DFT results

PET-OMat-S (machine-learned potential) run on tetragonal ordered Sr0.5Ca0.5O in P4/mmm finished: energy of mixing from SrO and CaO in the Fm-3m structure = 48.31 meV/atom